First-principles data

crystal; space group; system; theory; unit cell dimension a [Å]; c lattice constant [Å]; mass density [g/cm^3]; ⟨dNN⟩ [Å]; mean distance d_avg of the 9 nearest atoms from the Sb site [Å]
Na3Ba3Sb2Bi; P-62m; pressurized to 3 GPa; HSE06; 8.266; 4.976; 5.265; 3.298; 3.402